Q: What does GGA-PBEsol give for TiAs (space group No. 194) (at 7.5 GPa)?
A: The volume is 16 A^3/atom.